Computed values

r2SCAN+rVV10 gives ZrO$_2$ (polar orthorhombic, No. 29) doped with Al and V on 3.12% and 3.12% of the cation sites respectively (σ = 0, single SQS configuration, Zr$_{30}$AlVO$_{64}$) (remark: not checked against measurements) a Hill-averaged bulk modulus of 191 GPa and a G$_H$ of 95 GPa. DFT (LDA) predicts that gadolinium- and titanium-doped Pca2_1 Hf$_{0.5}$Zr$_{0.5}$O$_2$ with the two dopants on 6.25% and 3.12% of the cation sites respectively and 1.56% of the O sites vacant for charge compensation (σ = 0, single SQS configuration, Zr$_{15}$Hf$_{14}$Gd$_2$TiO$_{63}$) (remark: not checked against measurements; uncertain, as one strain is very soft) has a Hill-averaged bulk modulus of 226 GPa and a G$_H$ of 102 GPa. DFT-r2SCAN gives Hf$_{0.5}$Zr$_{0.5}$O$_2$ (polar orthorhombic, No. 29) doped with Ge and Ce on 6.25% and 6.25% of the cation sites respectively (σ = 0, single SQS configuration, Hf$_{14}$Zr$_{14}$Ge$_2$Ce$_2$O$_{64}$) (remark: not checked against measurements; uncertain, as one strain is very soft) a Hill-averaged bulk modulus of 181 GPa and a G$_H$ of 83 GPa. r2SCAN+rVV10 gives tetragonal (P42/nmc) ZrO2 with Ce on 12.5% of the cation sites, with the dopants filling adjacent cation planes in turn, normal to the polar phase's a axis (stress-free, Zr28Ce4O64 cell) (remark: not checked against measurements) a Hill-averaged bulk modulus of 188 GPa and a G$_H$ of 74 GPa. r2SCAN+rVV10 gives monoclinic (P21/c) HfO2 with V on 12.5% of the cation sites and N on 6.25% of the anion sites (stress-free, one quasi-random Hf28V4O60N4 cell) (remark: not checked against measurements) a Hill-averaged bulk modulus of 170 GPa and a G$_H$ of 81 GPa. DFT (LDA) predicts that polar o-phase HfO$_2$ (Pca21, No. 29) with anion-site fractions of 3.12% N and 3.12% H (variable-cell relaxation to zero stress, Hf$_{32}$O$_{60}$N$_2$H$_2$ supercell) (remark: not checked against measurements) has a Hill-averaged bulk modulus of 239 GPa and a G$_H$ of 116 GPa. DFT-PBEsol gives polar orthorhombic (Pca21) Hf$_{0.5}$Zr$_{0.5}$O$_2$ with Al on 6.25% of the cation sites and H on 3.12% of the anion sites (σ = 0, single SQS configuration, Hf$_{15}$Zr$_{15}$Al$_2$O$_{62}$H$_2$) (remark: not checked against measurements) a Hill-averaged bulk modulus of 204 GPa and a G$_H$ of 97 GPa. DFT-PBEsol gives polar orthorhombic (Pca21) ZrO$_2$ with La on 3.12% of the cation sites and H on 1.56% of the anion sites (σ = 0, single SQS configuration, Zr$_{31}$LaO$_{63}$H) (remark: not checked against measurements) a Hill-averaged bulk modulus of 202 GPa and a G$_H$ of 100 GPa. DFT-r2SCAN predicts that polar orthorhombic (Pca21) Hf0.5Zr0.5O2 with Ca on 6.25% of the cation sites and Ta on 12.5% of the cation sites (stress-free, one quasi-random Hf13Zr13Ta4Ca2O64 cell) (remark: not checked against measurements) has a Hill-averaged bulk modulus of 196 GPa and a G$_H$ of 104 GPa. DFT-HSE06 gives polar orthorhombic (Pca21) ZrO$_2$ with Al on 6.25% of the cation sites and H on 3.12% of the anion sites (σ = 0, single SQS configuration, Zr$_{30}$Al$_2$O$_{62}$H$_2$) (remark: not checked against measurements) a Hill-averaged bulk modulus of 197 GPa and a G$_H$ of 98 GPa. r2SCAN+rVV10 predicts that tetragonal (P42/nmc) ZrO2 with Sc on 3.12% of the cation sites and H on 1.56% of the anion sites (stress-free, one quasi-random Zr31ScO63H cell) (remark: not checked against measurements) has a Hill-averaged bulk modulus of 192 GPa and a G$_H$ of 77 GPa. r2SCAN+rVV10 gives Al-P co-doped m-HfO$_2$ (P21/c), 3.12 cat% Al and 3.12 cat% P (σ = 0, single SQS configuration, Hf$_{30}$AlPO$_{64}$) (remark: not checked against measurements) a Hill-averaged bulk modulus of 214 GPa and a G$_H$ of 95 GPa. DFT-r2SCAN gives Ho-doped polar orthorhombic ZrO$_2$ (Pca2₁) with Ho on 12.5% of cation sites and charge-compensating vacancies on 3.12% of O sites (σ = 0, single SQS configuration, Zr$_{28}$Ho$_4$O$_{62}$) (remark: not checked against measurements; a more distorted form of the stress-free polar phase is lower) a Hill-averaged bulk modulus of 201 GPa and a G$_H$ of 89 GPa. r2SCAN+rVV10 predicts that monoclinic (P21/c) HfO2 with Sr on 6.25% of the cation sites and Ta on 12.5% of the cation sites (stress-free, one quasi-random Hf26Ta4Sr2O64 cell) (remark: not checked against measurements) has a Hill-averaged bulk modulus of 176 GPa and a G$_H$ of 97 GPa. DFT-HSE06 predicts that polar orthorhombic (Pca21) ZrO$_2$ with V on 3.12% of the cation sites and N on 1.56% of the anion sites (σ = 0, single SQS configuration, Zr$_{31}$VO$_{63}$N) (remark: not checked against measurements) has a Hill-averaged bulk modulus of 195 GPa and a G$_H$ of 102 GPa. r2SCAN+rVV10 predicts that polar orthorhombic (Pca21) Hf0.5Zr0.5O2 with Sc on 9.38% of the cation sites and V on 9.38% of the cation sites (stress-free, one quasi-random Hf13Zr13Sc3V3O64 cell) (remark: not checked against measurements; uncertain, as one strain is very soft) has a Hill-averaged bulk modulus of 164 GPa and a G$_H$ of 68 GPa.